First-principles data

- MoVHf2N2 (Amm2): AM05 near-Fermi-level density of states (DOS, window half-width ≈ 0.2 eV) 0.691 states/eV per atom
- Be2Cd3S4Te (R3m): DFT-HSE06 electron effective mass m* 0.22 m_e
- AgCsS3 (C2/c), +2% biaxial strain in the (001) plane, other dimensions held: GW (G₀W₀@PBEsol) computed energy band gap 2.9 eV
- Al2Bi2BaO7 (R32), -2% uniaxial strain along [0001]: DFT-PBEsol atomic volume 17 A^3/atom